* hexagonal CoPdSi (space group P63/mmc): LDA DOS near EF (about ±0.2 eV) 0.570 states/eV per atom
* FeB-type manganese monoboride, (010)-plane biaxial strain: +1.5%: r2SCAN DOS near EF (about ±0.2 eV) 0.237 states/eV per atom, degree of spin polarisation around EF -25.82 %, largest local spin magnetic moment μ_spin 2.333 μ_B, elastic strain energy 5.732 meV atom⁻¹, ⟨σ∥⟩ (tension positive) 7.358 GPa
* RuCu2Pt2Pd4 (space group Imm2): r2SCAN DOS near EF (about ±0.2 eV) 0.683 states/eV per atom, degree of spin polarisation around EF -1.01 %, largest local spin magnetic moment μ_spin 2.131 μ_B
* FePdAs (space group P4/nmm): revTPSS DOS near EF (about ±0.2 eV) 0.796 states/eV per atom, degree of spin polarisation around EF -24.05 %, largest local spin magnetic moment μ_spin 2.512 μ_B
* monoclinic NbCdI4 (space group C2/m): vdW-DF-C09 (remark: doubtful: a missing or small moment may come from starting with too little spin, or none) DOS near EF (about ±0.2 eV) 0.717 states/eV per atom
* orthorhombic PtCo4Ni3 (space group Pmm2): r2SCAN DOS near EF (about ±0.2 eV) 0.890 states/eV per atom, degree of spin polarisation around EF -69.78 %, largest local spin magnetic moment μ_spin 2.047 μ_B
* orthorhombic Lu3CAs (space group Cmcm): BEEF-vdW DOS near EF (about ±0.2 eV) 0.710 states/eV per atom
* cubic Pd3Sn (space group Fm-3m): HSE06 DOS near EF (about ±0.2 eV) 0.317 states/eV per atom, average Fermi velocity 11.07 10⁵ m/s
* Co5Pd4 (space group I4/mmm): r2SCAN DOS near EF (about ±0.2 eV) 0.773 states/eV per atom, degree of spin polarisation around EF -68.27 %, largest local spin magnetic moment μ_spin 2.094 μ_B
* Mn2FeSi (space group F-43m): OFR2 (remark: doubtful) DOS near EF (about ±0.2 eV) 0.338 states/eV per atom, average Fermi velocity 1.634 10⁵ m/s, degree of spin polarisation around EF 68.91 %, largest local spin magnetic moment μ_spin 2.280 μ_B
* orthorhombic CuRhAl4 (space group Cmmm): PBEsol DOS near EF (about ±0.2 eV) 0.118 states/eV per atom
* monoclinic La2CoAg (space group P21/m), uniaxially strained by +1.5% along [010], zero transverse strain: PBEsol DOS near EF (about ±0.2 eV) 0.747 states/eV per atom
* monoclinic ordered Hf0.25Zr0.75N (space group C2/m), uniaxial strain ε = +1.5% along [100]: vdW-DF2 DOS near EF (about ±0.2 eV) 0.356 states/eV per atom, elastic strain energy 2.436 meV atom⁻¹, tension-positive uniaxial stress 4.139 GPa
* trigonal Ta5Mo (space group P-3m1): PBEsol DOS near EF (about ±0.2 eV) 1.115 states/eV per atom
* monoclinic HfNb3Si2Ge2 (space group Pm): rev-vdW-DF2 DOS near EF (about ±0.2 eV) 0.572 states/eV per atom
* monoclinic TiMoReSe6 (space group Cm): vdW-DF3-opt1 DOS near EF (about ±0.2 eV) 0.259 states/eV per atom
* Ru4CoAu4 (space group I4/mmm), -3.6% biaxial strain in the (100) plane: MS0 DOS near EF (about ±0.2 eV) 0.710 states/eV per atom, degree of spin polarisation around EF -5.20 %, largest local spin magnetic moment μ_spin 2.331 μ_B
* cubic WRu3 (space group Pm-3m): rev-vdW-DF2 DOS near EF (about ±0.2 eV) 0.893 states/eV per atom, average Fermi velocity 4.950 10⁵ m/s
* monoclinic Rh3Ru5 (space group P2/m): PBEsol DOS near EF (about ±0.2 eV) 0.973 states/eV per atom
* tetragonal YMn2SnSi (space group I4mm): rMS-RPBEl (remark: not the ground state) DOS near EF (about ±0.2 eV) 0.532 states/eV per atom, degree of spin polarisation around EF -40.59 %, largest local spin magnetic moment μ_spin 2.366 μ_B
* tetragonal CoCuIn (space group I4mm), under an applied pressure of 4 GPa: BEEF-vdW DOS near EF (about ±0.2 eV) 0.673 states/eV per atom, average Fermi velocity 3.035 10⁵ m/s
* orthorhombic MoPtGa (space group Cmmm), uniaxial strain ε = +2% along [100]: r2SCAN+SOC DOS near EF (about ±0.2 eV) 0.598 states/eV per atom, elastic strain energy 1.557 meV atom⁻¹, tension-positive uniaxial stress 1.126 GPa
* tetragonal VAl4 (space group I4/m): HSE12s DOS near EF (about ±0.2 eV) 0.379 states/eV per atom
* WSi3C4 (space group R3m): HSE06 DOS near EF (about ±0.2 eV) 0.128 states/eV per atom